Within DFT-PBEsol, a coherent periodic TiO2/SnO2 multilayer in the anatase structure with (100)-oriented layers (alternating layers 2 and 1 cation planes thick, mechanically free) (remark: not checked against measurements) is found to have an energy relative to 0.667 anatase TiO2 + 0.333 rutile SnO2 of 158.5 meV per formula unit.